W3Re2 (R-3m) was studied in DFT-r2SCAN, where its bulk modulus equals 344 GPa. Within DFT (LDA), half-Heusler TiCoAs (F-43m) is found to have a bulk modulus of 194 GPa. Within DFT-PBEsol, Hf2ZrTiN4 (I-4m2) is found to have a bulk modulus of 278 GPa. CsCl-type PdCa (Pm-3m) was studied in optB86b-vdW, where its bulk modulus equals 62 GPa. Within DFT-PBEsol, GaBAs2 (P-4m2) (+2.4% biaxial strain in the (001) plane) is found to have a bulk modulus of 85 GPa. Within DFT-PBEsol, VMoCSi (P3m1) is found to have a bulk modulus of 243 GPa. When La (hexagonal, P63/mmc) is measured, the bulk modulus is 28 GPa. hexagonal close-packed La was studied in DFT-PBEsol, where its bulk modulus equals 27 GPa. Within DFT-PBEsol, Li4H3Cl (Pm-3m) is found to have a bulk modulus of 35 GPa. KLi3I4 (Pm-3m) was studied in PBE+D3(BJ), where its bulk modulus equals 19 GPa. Li2AgSn (F-43m) was studied in PET-OMAD-S (machine-learned potential), where its bulk modulus equals 52 GPa. Experimentally, unstrained GaAs (F-43m) has a bulk modulus of 75.3 GPa (298 K, adiabatic). zinc-blende GaAs (F-43m) (-3% biaxial strain in the (001) plane) was studied in DFT-PBEsol, where its bulk modulus equals 81 GPa. AlBN2 (P-4m2) was studied in DFT-PBEsol, where its bulk modulus equals 268 GPa. Within PET-OMAD-S (machine-learned potential), Mg2AgAuSb2 (P-4m2) is found to have a bulk modulus of 66 GPa. SrCu2Si2 (I4/mmm) was studied in DFT-PBEsol, where its bulk modulus equals 95 GPa. NbRuSi (F-43m) was studied in MACE-MPA-0 (machine-learned potential), where its bulk modulus equals 242 GPa. HfTiN2 (P4/mmm) was studied in DFT-PBEsol, where its bulk modulus equals 291 GPa.